1. Fr2SnCl4 [I4/mmm]: HISS average volume per atom 39 A^3/atom